DFT results

Formula, Case, Theory, Remark, Isotropic ¹¹⁹Sn hyperfine coupling constant A_iso [MHz], Anisotropic part (A∥ − a)/2 of the ¹¹⁹Sn hyperfine interaction [MHz]
cassiterite (SnO2), "Zn_Sn–Sb_Sn, charge 0, spin 1/2, about Cs symmetry, nucleus: Sn with 6 O at 2.06 to 2.08 Å, 4.8 Å from the atom with the most spin, mean of 2 alike", r²SCAN on HSE06 geometries, the isotropic part lacks core polarization, 21.8, -0.57